DFT results

We ran r2SCAN on a Ga atom (bonded to 4 O; 3.83 Å from the defect) at interstitial H (charge -1; as a hydroxyl; nearest metals Ga at 2.4 Å, In at 2.5 Å, Zn at 2.7 Å, In at 2.9 Å and In at 3.0 Å) in InGaZnO₄ (amorphous, low density, 4.75 g/cm³) (remark: not checked against measurements; a learned potential made the glass; metals trap two of the electrons, and in HSE06 such forms are almost never as stable as charge +1; without the cell's charged background, about 0.2 eV higher per unit of positive charge; with the core hole its sign may differ) and found that its initial-state chemical shift of the Ga 1s binding energy from its mean in the defect-free film is -0.11 eV and its initial-state ΔBE(Ga 1s) vs. the same atom without the defect is 0.06 eV.

We ran r2SCAN on a Ga atom (bonded to 4 O; 3.44 Å from the defect) at interstitial H (charge -1; as a hydroxyl; nearest metals Ga at 2.5 Å, Zn at 2.5 Å, Ga at 2.6 Å, In at 3.0 Å and Zn at 3.4 Å) in amorphous 1:3:2 indium-gallium-zinc oxide (remark: not checked against measurements; a learned potential made the glass; metals trap two of the electrons, and in HSE06 such forms are almost never as stable as charge +1; without the cell's charged background, about 0.2 eV higher per unit of positive charge; with the core hole its sign may differ) and found that its initial-state chemical shift of the Ga 1s binding energy from its mean in the defect-free film is 0.06 eV and its initial-state ΔBE(Ga 1s) vs. the same atom without the defect is -0.03 eV.